Simulation summary

| Crystal | Case | Functional | Remark | log10 of the thermal desorption rate constant k_des in s⁻¹ at 200 °C | log10 of the thermal desorption rate constant k_des in s⁻¹ at 300 °C | log10 of the thermal desorption rate constant k_des in s⁻¹ at 400 °C |
|---|---|---|---|---|---|---|
| SiCl3I surface species on a CoSi2(111) slab with silicon termination | - | detailed balance with unit sticking on optB88-vdW//rev-vdW-DF2 | the same calculation in rev-vdW-DF2 missed its lab check on binding energies | 10.9 | 11.8 | 12.5 |
| SiH3N(C(CH3)(NCH3))(CH3) adsorbed on Ni-terminated δ-Ni2Si(100) (axes b < a < c) | - | detailed balance with unit sticking on rev-vdW-DF2 | this method missed its lab check on binding energies; some starts fell apart, so it may be short-lived | -10.0 | -4.8 | -1.2 |
| CHCCHCCF2 adsorbed on θ-CuAl2(001) with Al termination | - | detailed balance with unit sticking on r2SCAN+rVV10//rev-vdW-DF2 | the same calculation in rev-vdW-DF2 missed its lab check on binding energies | -23.9 | -16.3 | -10.9 |
| CH3NCH2/PtSi(011), Si-terminated, axes b < a < c | - | detailed balance with unit sticking on RPBE//rev-vdW-DF2 | the same calculation in rev-vdW-DF2 missed its lab check on binding energies | 4.3 | 6.6 | 8.1 |
| Zn(C2H5)Cl_ads on iridium (111) | - | detailed balance with unit sticking on rev-vdW-DF2 | this method missed its lab check on binding energies; a bond is so stretched that an adsorbate may be little more than its pieces; some starts fell apart, so it may be short-lived | -0.7 | 2.2 | 4.1 |
| AlF3_ads on molybdenum (110) | - | detailed balance with unit sticking on rev-vdW-DF2 | this method missed its lab check on binding energies | -3.6 | -0.2 | 2.2 |
| SiHF3_ads on rhodium (111) | - | detailed balance with unit sticking on optB88-vdW//rev-vdW-DF2 | the same calculation in rev-vdW-DF2 missed its lab check on binding energies; some starts fell apart, so it may be short-lived | 12.3 | 12.7 | 12.9 |
| cod adsorbed on Ru(0001) | cod: 1,5-cyclooctadiene | detailed balance with unit sticking on optB88-vdW//rev-vdW-DF2 | the same calculation in rev-vdW-DF2 missed its lab check on binding energies | -3.9 | 0.2 | 3.0 |
| SiF3CH3 adsorbed on C49 TiSi2(021) with Si termination (a < c < b setting) | - | detailed balance with unit sticking on r2SCAN+rVV10//rev-vdW-DF2 | the same calculation in rev-vdW-DF2 missed its lab check on binding energies | 12.8 | 13.1 | 13.4 |
| surface-bound MoO2Cl2 on silicon-terminated tetragonal MoSi2(112) | - | detailed balance with unit sticking on rev-vdW-DF2 | this method missed its lab check on binding energies; some starts fell apart, so it may be short-lived | -12.6 | -7.3 | -3.5 |
| SiF3N(CH3)2 adsorbed on Si-terminated tetragonal WSi2(112) | - | detailed balance with unit sticking on optB88-vdW//rev-vdW-DF2 | the same calculation in rev-vdW-DF2 missed its lab check on binding energies | 9.3 | 10.7 | 11.7 |
| Ru(EtCp)2 adsorbed on Ru/Si-terminated CsCl-type RuSi(110) | - | detailed balance with unit sticking on rev-vdW-DF2 | this method missed its lab check on binding energies | 8.4 | 10.0 | 11.0 |
| Al(CH3CH(CH2)CH3)2(CH3O) adsorbed on Al-terminated Al3Ta(110) | - | detailed balance with unit sticking on optB88-vdW//rev-vdW-DF2 | the same calculation in rev-vdW-DF2 missed its lab check on binding energies; a bond is so stretched that an adsorbate may be little more than its pieces; some starts fell apart, so it may be short-lived | -5.9 | -1.5 | 1.5 |
| MoBr3 surface species on a Mo3Si(110) slab with silicon termination | - | detailed balance with unit sticking on optB88-vdW//rev-vdW-DF2 | the same calculation in rev-vdW-DF2 missed its lab check on binding energies | -28.4 | -20.3 | -14.6 |
| Al(N(CH3)2)2(EtCp) adsorbed on Al/Co-terminated CoAl(110) | - | detailed balance with unit sticking on optB88-vdW//rev-vdW-DF2 | the same calculation in rev-vdW-DF2 missed its lab check on binding energies | -12.4 | -6.5 | -2.3 |
| Al/Sc-terminated Al3Sc(111) with adsorbed CH3NH2 | - | detailed balance with unit sticking on optB88-vdW//rev-vdW-DF2 | the same calculation in rev-vdW-DF2 missed its lab check on binding energies | 4.4 | 6.4 | 7.8 |
| AlH2(N(CH3)2) adsorbed on the W(110) surface | - | detailed balance with unit sticking on rev-vdW-DF2 | this method missed its lab check on binding energies | -17.6 | -11.3 | -6.9 |
| Al/Ni-terminated NiAl(110) with adsorbed Al(CH2CHCH2)Cl2 | - | detailed balance with unit sticking on rev-vdW-DF2 | this method missed its lab check on binding energies | -1.1 | 2.3 | 4.6 |
| SiH2Cl2 adsorbed on Si-terminated ZrSi2(021) (axes c < a < b) | - | detailed balance with unit sticking on r2SCAN+rVV10//rev-vdW-DF2 | the same calculation in rev-vdW-DF2 missed its lab check on binding energies | 11.8 | 12.5 | 13.0 |
| CH2CHOH_ads on cobalt (0001) | - | detailed balance with unit sticking on rev-vdW-DF2 | this method missed its lab check on binding energies | 6.0 | 8.0 | 9.4 |
| Al(C2H5)3 surface species on a RuAl(100) slab with aluminum termination | - | detailed balance with unit sticking on optB88-vdW//rev-vdW-DF2 | the same calculation in rev-vdW-DF2 missed its lab check on binding energies | 2.0 | 5.0 | 7.1 |
| Co/Si-terminated CoSi(100) with adsorbed SiO | - | detailed balance with unit sticking on r2SCAN+rVV10//rev-vdW-DF2 | the same calculation in rev-vdW-DF2 missed its lab check on binding energies; the slab's lower magnetic state isn't used | -15.1 | -9.6 | -5.8 |
| CH4 adsorbed on Ni/Si-terminated NiSi(111) | - | detailed balance with unit sticking on rev-vdW-DF2 | this method missed its lab check on binding energies | 11.2 | 11.3 | 11.3 |
| PH3 adsorbed on Al/Ir-terminated IrAl(110) | - | detailed balance with unit sticking on RPBE//rev-vdW-DF2 | the same calculation in rev-vdW-DF2 missed its lab check on binding energies | 3.1 | 5.2 | 6.7 |
| O2 adsorption on Si-terminated MnP-type RhSi(011), axes ordered b < a < c | - | detailed balance with unit sticking on rev-vdW-DF2 | this method missed its lab check on binding energies | -6.7 | -2.7 | 0.1 |
| atomic F surface species on the Si-terminated (10-12) face of NbSi2 | - | detailed balance with unit sticking on RPBE//rev-vdW-DF2 | the same calculation in rev-vdW-DF2 missed its lab check on binding energies | -34.1 | -25.6 | -19.6 |